Simulation summary

With r2SCAN+U, we obtain for Sr3FeScO6 in R-3c, no. 167 (at 300 K) an a-axis κph within one 100 nm crystallite of 3.1 W/mK, a lattice thermal conductivity along the b axis within a single 100 nm grain of 3.1 W/mK and a lattice thermal conductivity along the c axis within a single 100 nm grain of 7.7 W/mK.

With r2SCAN, we obtain for LiUN2 in I4_1/amd, no. 141 (at 300 K) an a-axis κph within one 100 nm crystallite of 5.5 W/mK, a lattice thermal conductivity along the b axis within a single 100 nm grain of 5.5 W/mK and a lattice thermal conductivity along the c axis within a single 100 nm grain of 5.2 W/mK.

Calculations on Ba4OF6 in P42/nmc (at 300 K) with r2SCAN yield an a-axis κph within one 100 nm crystallite of 2.7 W/mK, a lattice thermal conductivity along the b axis within a single 100 nm grain of 2.7 W/mK and a lattice thermal conductivity along the c axis within a single 100 nm grain of 2.5 W/mK.

With r2SCAN+rVV10, we obtain for BaCaMgSb2 in Cmc21 (at 600 K) an a-axis κph within one 100 nm crystallite of 1.1 W/mK, a lattice thermal conductivity along the b axis within a single 100 nm grain of 0.83 W/mK and a lattice thermal conductivity along the c axis within a single 100 nm grain of 0.70 W/mK.

Calculations on Na6CeO5 in I4mm, no. 107 (at 300 K) with r2SCAN yield an a-axis κph within one 100 nm crystallite of 1.9 W/mK, a lattice thermal conductivity along the b axis within a single 100 nm grain of 1.9 W/mK and a lattice thermal conductivity along the c axis within a single 100 nm grain of 2.1 W/mK.

Calculations on Ca4AsPO in I4mm, no. 107 (at 300 K) with r2SCAN yield an a-axis κph within one 100 nm crystallite of 1.8 W/mK, a lattice thermal conductivity along the b axis within a single 100 nm grain of 1.8 W/mK and a lattice thermal conductivity along the c axis within a single 100 nm grain of 1.2 W/mK.

With r2SCAN, we obtain for Cu3VTe3S in R3m, no. 160 (at 600 K) an a-axis κph within one 100 nm crystallite of 1.9 W/mK, a lattice thermal conductivity along the b axis within a single 100 nm grain of 1.9 W/mK and a lattice thermal conductivity along the c axis within a single 100 nm grain of 1.9 W/mK.

Calculations on Al3O4F in Cc (at 600 K) with r2SCAN yield an a-axis κph within one 100 nm crystallite of 4.6 W/mK, a lattice thermal conductivity along the b axis within a single 100 nm grain of 5.8 W/mK and a lattice thermal conductivity along the c axis within a single 100 nm grain of 5.8 W/mK.

With r2SCAN+rVV10, we obtain for Sc3AsTe3 in P6_3/m, no. 176 (at 300 K) (remark: metallic, and in good metals electrons carry most of the heat; the lattice part leaves out scattering by electrons, so may be too high) an a-axis κph within one 100 nm crystallite of 1.0 W/mK, a lattice thermal conductivity along the b axis within a single 100 nm grain of 1.0 W/mK and a lattice thermal conductivity along the c axis within a single 100 nm grain of 3.4 W/mK.

Calculations on TlPt2Se3 in P-3m1, no. 164 (at 300 K) with r2SCAN yield an a-axis κph within one 100 nm crystallite of 2.5 W/mK, a lattice thermal conductivity along the b axis within a single 100 nm grain of 2.5 W/mK and a lattice thermal conductivity along the c axis within a single 100 nm grain of 0.25 W/mK.

With r2SCAN+U, we obtain for ZnMnWO6 in P4_2nm, no. 102 (at 300 K) an a-axis κph within one 100 nm crystallite of 5.1 W/mK, a lattice thermal conductivity along the b axis within a single 100 nm grain of 5.1 W/mK and a lattice thermal conductivity along the c axis within a single 100 nm grain of 3.7 W/mK.

Calculations on Ca3BiTe in Cmce (at 600 K) with r2SCAN+rVV10 yield an a-axis κph within one 100 nm crystallite of 0.42 W/mK, a lattice thermal conductivity along the b axis within a single 100 nm grain of 0.65 W/mK and a lattice thermal conductivity along the c axis within a single 100 nm grain of 0.60 W/mK.

With r2SCAN, we obtain for Mg2HgS3 in Fdd2 (at 300 K) an a-axis κph within one 100 nm crystallite of 1.4 W/mK, a lattice thermal conductivity along the b axis within a single 100 nm grain of 1.0 W/mK and a lattice thermal conductivity along the c axis within a single 100 nm grain of 1.3 W/mK.

With r2SCAN, we obtain for EuHCl in P4/nmm, no. 129 (at 300 K) an a-axis κph within one 100 nm crystallite of 3.1 W/mK, a lattice thermal conductivity along the b axis within a single 100 nm grain of 3.1 W/mK and a lattice thermal conductivity along the c axis within a single 100 nm grain of 1.6 W/mK.

With r2SCAN, we obtain for CuCrZrS4 in Cm, no. 8 (at 300 K) an a-axis κph within one 100 nm crystallite of 1.1 W/mK, a lattice thermal conductivity along the b axis within a single 100 nm grain of 3.2 W/mK and a lattice thermal conductivity along the c axis within a single 100 nm grain of 1.8 W/mK.

Calculations on AcBrClF in R3m, no. 160 (at 300 K) with r2SCAN+rVV10 yield an a-axis κph within one 100 nm crystallite of 2.4 W/mK, a lattice thermal conductivity along the b axis within a single 100 nm grain of 2.4 W/mK and a lattice thermal conductivity along the c axis within a single 100 nm grain of 0.46 W/mK.

With r2SCAN+rVV10, we obtain for PdBr2 in C2/c, no. 15 (at 300 K) an a-axis κph within one 100 nm crystallite of 0.67 W/mK, a lattice thermal conductivity along the b axis within a single 100 nm grain of 0.66 W/mK and a lattice thermal conductivity along the c axis within a single 100 nm grain of 3.6 W/mK.

With r2SCAN, we obtain for MgZnGeO4 in P4_122, no. 91 (at 300 K) an a-axis κph within one 100 nm crystallite of 5.4 W/mK, a lattice thermal conductivity along the b axis within a single 100 nm grain of 5.4 W/mK and a lattice thermal conductivity along the c axis within a single 100 nm grain of 5.7 W/mK.

Calculations on Ba2PN3 in P-1 (at 600 K) with r2SCAN yield an a-axis κph within one 100 nm crystallite of 0.82 W/mK, a lattice thermal conductivity along the b axis within a single 100 nm grain of 1.0 W/mK and a lattice thermal conductivity along the c axis within a single 100 nm grain of 1.0 W/mK.

With r2SCAN+rVV10, we obtain for GeSeS in Pmm2, no. 25 (at 600 K) an a-axis κph within one 100 nm crystallite of 10 W/mK, a lattice thermal conductivity along the b axis within a single 100 nm grain of 7.6 W/mK and a lattice thermal conductivity along the c axis within a single 100 nm grain of 0.36 W/mK.

With r2SCAN, we obtain for LiBeP in P4/nmm, no. 129 (at 600 K) an a-axis κph within one 100 nm crystallite of 4.3 W/mK, a lattice thermal conductivity along the b axis within a single 100 nm grain of 4.3 W/mK and a lattice thermal conductivity along the c axis within a single 100 nm grain of 2.0 W/mK.

Calculations on Ba2NdRuO6 in C2/m, no. 12 (at 300 K) with r2SCAN yield an a-axis κph within one 100 nm crystallite of 1.9 W/mK, a lattice thermal conductivity along the b axis within a single 100 nm grain of 1.9 W/mK and a lattice thermal conductivity along the c axis within a single 100 nm grain of 2.0 W/mK.

Calculations on SnGeVO6 in P4_2nm, no. 102 (at 300 K) with r2SCAN+U yield an a-axis κph within one 100 nm crystallite of 9.4 W/mK, a lattice thermal conductivity along the b axis within a single 100 nm grain of 9.4 W/mK and a lattice thermal conductivity along the c axis within a single 100 nm grain of 9.7 W/mK.

Calculations on Mn2GeSe4 in Pnma (at 300 K) with r2SCAN yield an a-axis κph within one 100 nm crystallite of 0.94 W/mK, a lattice thermal conductivity along the b axis within a single 100 nm grain of 1.3 W/mK and a lattice thermal conductivity along the c axis within a single 100 nm grain of 1.6 W/mK.